{"compound": "Al(CH3)2* + RhCl(CO)2* → Al(CH3)2Cl* + Rh(CO)2* on Rh(100)", "method": "rev-vdW-DF2", "remark": "this method missed its lab check", "ΔE‡ from the separately adsorbed reactants [eV]": 0.34}
{"compound": "2H-WS2", "space_group": "P6_3/mmc, no. 194", "system": "C_S defect, spin magnetic moments of 0 and 1 μB in charge states 0 and -1, respectively", "method": "HISS", "remark": "this method missed its lab check", "(0/-1) acceptor level above the valence band [eV]": 0.44, "(0/-1) acceptor level below the conduction band [eV]": 1.20}
{"compound": "wurtzite AlN", "space_group": "P63mc", "system": "C on N's site next to O on N's site, charge -1, spin 1/2, about Cs symmetry, nucleus: O with 4 Al at 1.84 to 2.03 Å, part of the defect, 2.02 Å from the atom with the most spin", "method": "hybrid DFT (HSE06)", "remark": "this charge is never the stable one", "spin-up minus spin-down p occupation in the atom's PAW sphere [electrons]": 0.047}
{"compound": "reaction ZrCpCl3* → Zr(cyclo[CCHCHCHCH])Cl3* + H* on Si-terminated ZrSi2(021) (axes c < a < b)", "method": "optB88-vdW//rev-vdW-DF2", "remark": "this method puts whole depositions too far uphill", "ΔE_r (each adsorbed species calculated separately) [eV]": -0.22}
{"compound": "adsorbate-free amorphous Al2O3", "system": "etch step *AlF + HF(g) → *AlF-F + H (on 1 O) (HF splitting its H-F bond; once the site has reacted with 1 HF), at a site with one Al that starts bonded to F at 1.66, O at 1.71, O at 1.79 and O at 1.83 Å, 1.11 nm² cell", "method": "r2SCAN+rVV10", "remark": "one patch of a glass that a learned potential made; charges from the smooth valence density", "Bader charge Q_B (reacting O, TS) [e]": -1.57, "Bader charge Q_B (reacting Al, TS) [e]": 2.51, "Bader charge Q_B (reacting F, TS) [e]": -0.81, "Bader charge Q_B (reacting H, TS) [e]": 0.69}
{"compound": "amorphous 5:1:6 indium-gallium-zinc oxide", "system": "In atom (bonded to 5 O; 3.89 Å from the defect) at interstitial H (charge -1; as a hydroxyl; nearest metals Zn at 2.6 Å, In at 2.7 Å, Ga at 2.8 Å, Zn at 2.8 Å and In at 2.8 Å)", "method": "DFT (r2SCAN)", "remark": "such values missed their lab check, which had only other elements; a learned potential made the glass; it may ionize in a larger cell; metals trap two of the electrons, and in HSE06 such forms are almost never as stable as charge +1", "¹¹⁵In NMR quadrupolar coupling parameter C_Q [MHz]": 177, "EFG asymmetry parameter η": 0.75}
{"compound": "interstitial O near the a-HfO2/a-In2O3 interface", "system": "1.0 Å into the amorphous In2O3 from interface 1, bonded to 1 Hf + 2 In at charge +2, bonded to 2 Hf + 2 In at charge -2, Fermi level at the VBM of amorphous In2O3, against O2 molecules", "method": "DFT (r2SCAN)", "remark": "one site in one model; not converged with the cell's size; not checked against measurements", "E_f (q = +1) [eV]": 0.70}
{"compound": "Ru2Al3", "space_group": "I4/mmm", "system": "free-standing 2.86 nm thick (001) film, 20 atomic layers, both faces Al-terminated and cut 1.26 Å above the next Ru layer, 300 K, current along [010]", "method": "DFT (r2SCAN)", "remark": "not checked against measurements", "ballistic electrical conductance per unit transverse length [G₀/nm]": 17.9, "ballistic conductance per unit cross-sectional area [×10¹⁵ S/m²]": 0.486, "conductance per unit cross section relative to bulk in the ballistic limit": 0.996, "fraction of bulk conductivity at the same constant scattering time": 1.01}
{"compound": "diamond (C)", "system": "Mg_C-V_C, most stable geometry for each charge state", "method": "DD-r2SCAN", "remark": "the spin is unsure", "(-1/-2) double acceptor level above the valence band [eV]": 3.30, "pressure derivative of the (-1/-2) level position above the valence-band maximum [meV/GPa]": 1, "pressure derivative of the (-1/-2) level depth below the conduction-band minimum [meV/GPa]": 4}
{"compound": "ZnO", "system": "Na_Zn-S_O, charge 0, spin 1/2, about C3v symmetry, nucleus: O with 4 Zn at 1.96 to 1.98 Å, 3.21 Å from the atom with the most spin, mean of 3 alike", "method": "DD-PBE0 on HSE06 geometries", "remark": "this charge is never the stable one", "isotropic ¹⁷O HFCC [MHz]": -8.16, "anisotropic ¹⁷O hyperfine coupling constant b (A∥ = a + 2b) [MHz]": -8.65, "net spin within the atom's Voronoi cell [electrons]": 0.050}
{"compound": "Cd-substituted 4H-SiC (P63mc, 2.78% of Si atoms replaced, dopant density 1.3×10²¹ cm⁻³)", "system": "ordered neutral h-site dopants, 4 C neighbors, undoped-host lattice (r2SCAN), site sym. 3m, w/o SOC", "method": "HSE06 on r2SCAN geometries", "remark": "not checked against measurements; another form is close in energy, and other methods may prefer it; the valence band edge is ill-defined", "calculated mean energy of the third-lowest minority-spin impurity band in the gap (above the valence band edge) [eV]": 1.30, "calculated bottom of the third-lowest minority-spin impurity band in the gap (above the valence band edge) [eV]": 1.25, "calculated top of the third-lowest minority-spin impurity band in the gap (above the valence band edge) [eV]": 1.45, "filling of the third-lowest minority-spin impurity band in the gap [%]": 0.0, "share on Cd of the third-lowest minority-spin impurity band in the gap [%]": 19, "share on Cd's neighbors of the third-lowest minority-spin impurity band in the gap [%]": 42}
{"compound": "amorphous In-Ga-Zn oxide (In:Ga:Zn = 1:4:1)", "system": "Ga atom (bonded to 4 O; 3.82 Å from the defect) at an O vacancy (charge 0; the missing O was bonded to 3 Ga; nearest metals Ga at 1.2 Å, Ga at 1.7 Å, Ga at 3.0 Å, Zn at 3.1 Å and Ga at 3.5 Å)", "method": "HSE06 on r2SCAN geometries", "remark": "such values missed their lab check; a learned potential made the glass", "NQCC C_Q for Ga-71 [MHz]": 21.3}
{"compound": "Si2N2O", "space_group": "Cmc21", "system": "Mn on Si's site, charge +1, spin 1, about C1 symmetry, nucleus: N with 1 Mn at 1.76 Å and 2 Si at 1.76 Å, 1.76 Å from the atom with the most spin, the higher in isotropic coupling's size of 2 such", "method": "r2SCAN on HSE06 geometries", "net spin within the atom's Voronoi cell [electrons]": 0.042}
{"compound": "C_N in an amorphous-HfO2 stack with TiN(001) electrodes on both sides", "system": "in the interfacial atomic layer of the electrode at interface 1, 5 Ti nearest neighbours, areal density 8.6×10¹³ cm⁻²", "method": "DFT-PBEsol", "remark": "one site in one model", "q_B(C), the net Bader charge [e]": -1.66}
{"compound": "carbon at an interstitial site near the interface of nitrided SiO2 with the polar basal faces of 4H-SiC", "system": "5.9 Å into the 4H-SiC from interface 1, the Si face, (0001), of 4H-SiC against nitrided SiO2, bonded to 1 C + 2 Si at charge +2, bonded to 1 C + 3 Si at charge -2", "method": "HISS", "remark": "one site in one model; the same calculation in HSE06 missed its lab check", "effective correlation energy U for defect charge q = +1 [eV]": 0.72}
{"compound": "amorphous In-Zn-O with In:Zn = 2:1", "system": "O atom (neighbours Zn at 1.90 Å (which has 5 O), In at 2.09 Å (5 O), In at 2.13 Å (6 O), In at 2.25 Å (6 O)), pristine, quenched model 6, 1 eV broadening, energies calibrated against the measured ZnO peak", "method": "r2SCAN with a full core hole", "remark": "such values missed their lab check; a learned potential made the glass", "O K-edge absorption onset at a cross section of 0.25 Mb [eV]": 531.93, "center of gravity of the O K-edge absorption from 528 to 548 eV [eV]": 538.55, "position of the 1st of 2 absorption peaks at the O K edge [eV]": 533.6, "energy of the 2nd of 2 peaks in the O K-edge XANES [eV]": 538.2}
{"compound": "bare Cu(111) surface", "system": "C atom (bonded to H and C, and to 3 Cu of the surface; one of 2 alike) of intact adsorbed C2H2, adsorption density 1.14 nm⁻²", "method": "r2SCAN on r2SCAN+rVV10 geometries", "ground-state Bader charge of C [e]": -0.37, "C Bader charge (core-hole state, incl. hole charge) [e]": -1.28, "extra electrons in the adsorbate's Bader volumes with the core hole relative to the ground state (overestimate of charge transfer)": 0.97}
{"compound": "MgZnO2(Pmc21):Hf_Mg 12.5%, 2.6×10²¹ cm⁻³", "system": "ordered alloy host, neutral periodic dopants, undoped r2SCAN lattice kept, Wyckoff site symmetry m, no SOC", "method": "LAK on r2SCAN geometries", "remark": "not checked against measurements; the host is distorted throughout the cell", "calculated energy gap between the highest occupied and lowest unoccupied bands of the doped cell on the k-point mesh [eV]": 1.177}
{"compound": "monoclinic ZrO2(010) between TiN(001) electrodes with 5.5 more O per nm²", "system": "N atom (bonded to 5 Ti at 2.06 to 2.10 Å; 2.2 Å from the defect's centre; 4.3 Å into the electrode from the electrode's outer plane) at a Ti vacancy (4.3 Å into the electrode from the electrode's outer plane) in a stack", "method": "LAK ΔSCF on r2SCAN geometries", "remark": "atoms' shifts narrowly missed their lab check; one small model of the interface", "N 1s core-electron binding energy (CEBE) from the Fermi level, with one-line calibration to experiment [eV]": 396.45, "N 1s binding energy shift with respect to the average peak position within the electrode without the defect [eV]": -0.67}
{"compound": "F_i in a-In-Zn-O (In:Zn = 1:3)", "method": "DFT (r2SCAN)", "remark": "a learned potential made the glass; not checked against measurements; a lower hop is often missed; one hop doesn't show how mobile it is", "standard deviation over sites of the lowest single-hop barrier for F migration, charge -1 [eV]": 0.36}
{"compound": "W(110), with half a layer of O in threefold hollows (2×1)", "system": "C atom (in C2H6In; bonded to 3 H and In; one of 2 alike) of the adsorbed product of the step InMe3 → InMe2* + Me*, coverage 0.88 per nm²", "method": "PBEsol ΔSCF on r2SCAN+rVV10 geometries", "remark": "its lab check passed, but had no case like this; the product may have lower forms", "C 1s BE (vs. E_F, one-point calibration to experiment) [eV]": 283.26}
{"compound": "an O vacancy near the interface of amorphous SiO2 on β-Ga2O3(010)", "system": "5.3 Å into the β-Ga2O3 from interface 1, at a site bonded to 3 Ga", "method": "hybrid DFT (HSE06)", "remark": "one site in one model; this method missed its lab check; includes rebonding", "mass-weighted structural difference between the equilibrium geometries in charge states +2 and 0 [amu^½ Å]": 15.8}
{"compound": "decomposition of SiH2Cl2* to SiH2Cl* + Cl* over Ni/Si-terminated NiSi(111) in the presence of coadsorbed CO (8.6 nm⁻²)", "system": "lateral cell area: 1.16 nm²", "method": "rev-vdW-DF2", "remark": "the barrier may be too high, as the path starts above the reactants' lowest state; the layer rearranges into a higher form than its reference, and a lower one may exist", "breaking Si-Cl bond distance at the TS [angstrom]": 2.82, "modulus of the imaginary harmonic frequency of the transition structure on a rigid slab [cm-1]": 176, "net Bader charge of the adsorbate at the transition state [e]": -0.19, "ΔZPE‡ (forward) [eV]": -0.05}
{"compound": "cation-codoped polar orthorhombic ZrO2 containing Zn (6.25% of cation sites) and Mo (6.25% of cation sites)", "system": "stress-free, one Zr28Zn2Mo2O64 SQS, homogeneous ferroelectric reversal, oxygen shifting across the cation planes via the Pbcm phase", "method": "r2SCAN+rVV10", "mean anion displacement relative to the cations [angstrom]": 0.724, "average effective charge carried by an anion during switching [e]": -1.99}
{"compound": "Al0.67Sc0.33N in the zinc blende structure with silicon occupying 8.33% of the cation sites and carbon 8.33% of the anion sites", "system": "no applied stress, one SQS realization with cell contents Al28Sc16Si4C4N44", "method": "DFT-PBEsol", "remark": "not checked against measurements", "relative energy (wurtzite phase = 0) [meV per formula unit]": 99.3}
{"compound": "V_Ge near the interface of SiO2 on strain-relaxed Si0.25Ge0.75(001)", "system": "d_int = 2.1 Å in Si0.25Ge0.75 (interface #2), 1NN shell: 2 Ge, 2 Si", "method": "HISS", "remark": "one site in one model; the carrier is trapped on other atoms nearby; not converged with the cell's size; the same calculation in HSE06 missed its lab check", "effective correlation energy U for defect charge q = 0 [eV]": 0.30, "effective correlation energy U for defect charge q = -1 [eV]": 0.55}
{"compound": "amorphous SrTiO3", "system": "reaction Ti-O + NH3 → Ti-NH2 + H-O of one molecule with one Ti-O bond, at one 1.83 Å bond picked as typical, with the attacked Ti bonded to 5 O, and the leaving O to 2 Ti and 2 Sr at angles of 90°, 94° and 129° to the bond", "method": "transition-state theory on r2SCAN+rVV10", "remark": "not checked against measurements; a learned potential made the glass; other bonds change too; may be several orders of magnitude too high; the search is unsure in glasses with a metal; the attacked bond doesn't fully break; no tunnelling or back reaction", "log10 per-bond rate (s⁻¹, equilibrated with 1 bar of gas, 25 °C)": -23.5}
{"compound": "gaseous MnCp(CO)2(CNMe)⁺", "system": "cation of: dicarbonyl(cyclopentadienyl)(methyl isocyanide)manganese", "method": "ωB97M-V//ωB97X-D3(BJ)", "2S+1 (ground state)": 2}
{"compound": "amine-functionalized monoclinic HfO2(001) bearing 3.8 bridging NH2 and 3.8 bridging OH groups per square nanometer", "system": "C atom (bonded to H and 2 O) of intact adsorbed HCOOH, adsorption density 0.95 nm⁻²", "method": "r2SCAN on r2SCAN+rVV10 geometries", "remark": "the surface is metastable, as it has a lower form; at best metastable, as a reacted form is lower; less sure, as electrons probably drifted into a level that the hole pulls down", "C Bader charge (core-hole state, incl. hole charge) [e]": 0.54, "extra electrons in the adsorbate's Bader volumes with the core hole relative to the ground state (overestimate of charge transfer)": 0.48}
{"compound": "gallium on the silicon site near the interface of SiO2 on polar-face Al0.25Ga0.75N", "system": "Al0.25Ga0.75N(000-1)/a-SiO2, N face, interface 2, 5.8 Å into a-SiO2, site coordinated by 4 O", "method": "hybrid DFT (HSE06)", "remark": "one site in one model; includes a wider rearrangement of the stack; involves a charge at which the stack's own anions bond to each other; not converged with the cell's size; this method missed its lab check", "ε(+2/+1) − E_VBM, Al0.25Ga0.75N [eV]": 0.59, "trap level (+2/+1) below E_C of Al0.25Ga0.75N [eV]": 3.13, "thermodynamic transition level ε(+2/+1) relative to the valence band maximum of amorphous SiO2 [eV]": 1.42, "trap level (+2/+1) below E_C of a-SiO2 [eV]": 6.05}
{"compound": "a shorted capacitor of polar (Pca21) ZrO2 (001) between Mo(110) electrodes", "system": "8 cation planes thick, bcc Mo strained to fit the film, abrupt single-domain model, polarization counted from cubic fluorite, with 1/2 N added for each outermost cation at its top interface, polarized away from the top interface, planes counted from the interface that the polarization points away from", "method": "r2SCAN+rVV10", "remark": "not checked against measurements", "LDOS at E_F (cation plane 7) [per eV per cation]": 0.0086, "LDOS at E_F (cation plane 8) [per eV per cation]": 0.16}
{"compound": "amorphous In-Ga-Zn oxide (In:Ga:Zn = 1:2:1)", "system": "In atom (bonded to 5 O; 3.81 Å from the defect) at an O vacancy holding one H (charge +1; as H on metal; the missing O was bonded to 2 Ga and 1 Zn; nearest metals Ga at 1.7 Å, Zn at 2.2 Å, Ga at 2.9 Å, Ga at 3.0 Å and Zn at 3.3 Å)", "method": "HSE06 on r2SCAN geometries", "remark": "such values missed their lab check, which had only other elements; a learned potential made the glass; includes a lasting rearrangement of the glass", "¹¹⁵In NMR quadrupolar coupling parameter C_Q [MHz]": 96}